BaHfB2O6 (space group R-3)
functional: PET-MAD, quasi-harmonic to first order, on a structure that the potential relaxed and DFT didn't
average linear thermal expansion coefficient at room temperature (machine-learning potential): 10.2 ×10⁻⁶ K⁻¹
thermodynamic Grüneisen parameter at room temperature computed with a machine-learned interatomic potential: 1.21
constant-volume temperature derivative of pressure at room temperature from a machine-learned force field: 2.54 MPa/K
a-axis CTE at room temperature (MLIP): 2.6 ×10⁻⁶ K⁻¹
b-axis CTE at room temperature (ML potential): 2.6 ×10⁻⁶ K⁻¹
coefficient of linear thermal expansion parallel to c at room temperature (machine learning force field): 25.3 ×10⁻⁶ K⁻¹

BaCu2O2 (space group I41/amd)
functional: PET-OMAD, quasi-harmonic to first order (on a structure that the potential relaxed and DFT didn't)
average linear thermal expansion coefficient at room temperature (machine-learning potential): 10.7 ×10⁻⁶ K⁻¹
thermodynamic Grüneisen parameter at room temperature computed with a machine-learned interatomic potential: 1.01
a-axis CTE at room temperature (MLIP): -1.6 ×10⁻⁶ K⁻¹
b-axis CTE at room temperature (ML potential): -1.6 ×10⁻⁶ K⁻¹
coefficient of linear thermal expansion parallel to c at room temperature (machine learning force field): 35.2 ×10⁻⁶ K⁻¹

Cu4SiAs2P6 (space group P-1)
functional: a learned potential, quasi-harmonic to first order, on a structure that the potential relaxed and DFT didn't
average linear thermal expansion coefficient at room temperature (machine-learning potential): 10.7 ×10⁻⁶ K⁻¹
average coefficient of linear thermal expansion between 300 and 1000 K from a machine-learned interatomic potential: 11.6 ×10⁻⁶ K⁻¹
thermodynamic Grüneisen parameter at room temperature computed with a machine-learned interatomic potential: 1.35
constant-volume temperature derivative of pressure at room temperature from a machine-learned force field: 2.87 MPa/K

Cs4FeS2I2 (space group Immm)
functional: a learned potential, quasi-harmonic to first order, on a structure that the potential relaxed and DFT didn't
average linear thermal expansion coefficient at room temperature (machine-learning potential): 43.8 ×10⁻⁶ K⁻¹
thermodynamic Grüneisen parameter at room temperature computed with a machine-learned interatomic potential: 1.72
constant-volume temperature derivative of pressure at room temperature from a machine-learned force field: 1.71 MPa/K
a-axis CTE at room temperature (MLIP): 43.7 ×10⁻⁶ K⁻¹
b-axis CTE at room temperature (ML potential): 45.3 ×10⁻⁶ K⁻¹
coefficient of linear thermal expansion parallel to c at room temperature (machine learning force field): 42.5 ×10⁻⁶ K⁻¹